Simulation summary

With r²SCAN, we obtain for substitutional Bi in fcc platinum (1/27 substitution) a density of states within about 0.4 eV of the Fermi energy of 1.334 states/eV per atom.

Calculations on a neutral Cu vacancy (site 2 of 3) in NiCu3 (C2/m) (32-atom cell) with PBEsol (remark: doubtful: the average over energy may be far from the value at the Fermi level itself, and can even change the other way) yield a density of states within about 0.4 eV of the Fermi energy of 0.607 states/eV per atom.

With WC, we obtain for haydeeite (MgH<sub>6</sub>Cu<sub>3</sub>O<sub>6</sub>Cl<sub>2</sub>) a maximum site-projected spin moment of 0.627 μB.

With HISS, we obtain for B2 ScZn (Pm-3m) a density of states within about 0.4 eV of the Fermi energy of 0.498 states/eV per atom.

Calculations on Ag4CuIn (P4/mmm) with r2SCAN+SOC yield a density of states within about 0.4 eV of the Fermi energy of 0.285 states/eV per atom.

With HSE06, we obtain for cubic YbPd<sub>3</sub> (Pm-3m) a density of states within about 0.4 eV of the Fermi energy of 1.626 states/eV per atom.

With BLYP, we obtain for a (10-10)-oriented film of Fe<sub>2</sub>Ge (~11 Å thick, outermost Fe replaced by Pt) a density of states within about 0.2 eV of the Fermi energy of 0.762 states/eV per atom, an electron spin polarization in an energy window around E<sub>F</sub> of -56.38 % and a maximum site-projected spin moment of 2.423 μB.

Calculations on a neutral vacant Sn site in trigonal Ca<sub>2</sub>Pd<sub>4</sub>InSn (P-3m1) (32-atom simulation cell) with PBEsol yield a density of states within about 0.4 eV of the Fermi energy of 0.461 states/eV per atom.

With HSEsol, we obtain for the (010) surface of FePt3Ga (C2/c) (14.5 Å film) (remark: doubtful: it includes the strain energy of another functional's geometry) an E<sub>surf</sub> of 2.19 J/m^2.

Calculations on the (100) facet of monoclinic NaLiZnO<sub>2</sub> (C2/m) (21.1 Å thin film) with HISS yield an electron affinity (EA) of 1.39 eV.

Calculations on the (100) facet of tetragonal CaAu<sub>2</sub>In<sub>2</sub> (I4/mmm) (8.6 Å thin film) with rMS-RPBEl yield a work function of 3.73 eV.

With OFR2, we obtain for neutral Zr on the Pd site in orthorhombic ZrPdSb (Pnma) (24-atom simulation cell) a density of states within about 0.4 eV of the Fermi energy of 0.577 states/eV per atom.

With r²SCAN, we obtain for the (100) facet of tetragonal Ti<sub>2</sub>PdSi<sub>2</sub> (P4/mbm) (9.3 Å thin film) a theoretical energy band gap of 0.00 eV.

With SevenNet-0 (machine-learned potential), we obtain for neutral Co on the Ir site in cubic ZrIrCo<sub>4</sub> (F-43m) (24-site supercell, all Δμ = 0 relative to the elemental phases) a ΔE<sub>f</sub> of 1.00 eV.

Calculations on tetragonal Co<sub>3</sub>Ni (I4/mmm) with PBEsol yield a density of states within about 0.2 eV of the Fermi energy of 1.011 states/eV per atom, an average band velocity magnitude at E<sub>F</sub> of 3.148 10⁵ m/s, an electron spin polarization in an energy window around E<sub>F</sub> of -69.90 %, an isotropic shear modulus μ (Hill approximation) of 121.1 GPa, an E<sub>VRH</sub> of 311.0 GPa and a stiffness matrix element C11 of 333.6 GPa.

With HSE12, we obtain for a (110)-oriented film of La<sub>3</sub>RhAu (film thickness ~12 Å, plane indexed on the ordered lattice) a theoretical energy band gap of 0.00 eV.